[GGA-PBE] Co1 S4 Sb2, isolated sheet (remark: doubtful): spin polarisation near the Fermi level = 82.09 %
[GGA-PBEsol] ordered Hf0.25Zr0.5Ti0.25O2 (C2/m): calculated lowest direct bandgap = 2.479 eV
[RPBE+SOC] GST124, isolated sheet: formation energy = -0.1 eV per atom
[GGA-PBEsol] TaNbC2 (P4/mmm): mean atomic volume = 11 A^3/atom
[GGA-PBEsol] chalcopyrite lithium indium telluride, biaxially strained by +3% in the (001) plane (remark: without LO-TO splitting): top zone-centre optical mode = 310 cm⁻¹
[GGA-PBEsol] Mo1 N2 Ta1 (Pmm2), at the lattice parameters of TaNbN2: density of states N(E) averaged over approximately EF ± 0.2 eV = 0.412 states/eV per atom, avg. Fermi velocity vF = 4.167 10⁵ m/s
[DFT-LDA] Hf1 Mo1 S4 (Cm): mean atomic volume = 18 A^3/atom
[GGA-PBEsol] Bi2 O6 Ru1 Sc1 (P4/mmm): crystal density = 8.715 g cm⁻³, average nearest-neighbour interatomic distance = 2.123 Å, unit cell dimension a = 5.641 Å, c = 3.952 Å, mean distance d_avg of the 6 nearest atoms from the Sc site = 2.026 Å